crystal	system	functional	remark	shortest O–La bond length [Å]	O-La bond length (max) [Å]	length of the O-Al bond to the adsorbed species [Å]
hydroxylated hexagonal La2O3(0001) (10.0 OH/nm²)	surface O atom (bonded to 3 La, and to Al of the adsorbate; 0.3 Å below the adsorbate-free surface's top heavy atom) beside the adsorbed product of the step O-AlMeCl* + H2O → O-AlCl(OH)* + CH4 (earlier: AlMe2Cl monomer binds at O-H and loses Me as CH4), 0.83 nm⁻² coverage	r2SCAN+rVV10	one of several forms of this termination; the surface is metastable, as it has a lower form; the product may have lower forms	2.43	3.12	1.72